Simulation summary

| crystal | system | method | interatomic distance d_Be–O from the defect Be, averaged over 3 adjacent O atoms [Å] |
|---|---|---|---|
| m-ZrO2 | Be_Zr, q = -2, point group C1 | HSE06 at r2SCAN's lattice | 1.549 |